{"formula": "RhO2", "sg": "P42/mnm", "case": "(100) surface, 6.7 Å film", "xc": "DFT (PBEsol)", "surface energy [J/m²]": 1.8}
{"formula": "NbGeCSi", "sg": "P3m1", "case": "(11-20) surface, 3.7 Å film", "xc": "PW91", "remark": "doubtful: it includes the strain energy of another functional's geometry", "surface energy [J/m²]": 1.2}